First-principles data

According to PBEsol, the band of the Si-O stretch of OH bonded to Si (mixed with the motion of the slab's own bonds; one mode per cell) at the reacting site before the step O-HfCl3* + MeOH → O-HfCl2(OMe)* + HCl (earlier: HfCl4 binds at O-H and loses Cl as HCl) on α-cristobalite SiO2(101) surface with 4.9 single silanol groups per nm² (A_cell = 1.6 nm²) (remark: such values missed their lab check in r2SCAN+rVV10) has a harmonic wavenumber of 953 cm-1.
According to PBEsol, the band of the torsion of OH bonded to Ga (one mode per cell) at the reacting site after the step O-HfCl3* + H2O → O-HfCl2(OH)* + HCl (earlier: HfCl4 binds at O-H and loses Cl as HCl) on amorphous InGaZnO4 with 6.9 OH per nm² (1.2 nm² cell) (remark: such values missed their lab check in r2SCAN+rVV10; one small patch, and a learned potential made the glass; other bonds also changed, which the equation doesn't show; the product may have lower forms) has a harmonic wavenumber of 464 cm-1.